Computed values

r2SCAN+rVV10 with HSE06 band edges gives AlGaAs2 (112) [P-4m2] [zincblende (110)]/CuInSe2 (110) [I-42d], lattice match 2 a valence band lineup (AlGaAs2 measured from CuInSe2) of -0.0131 eV and a conduction band lineup (AlGaAs2 measured from CuInSe2) of 0.995 eV.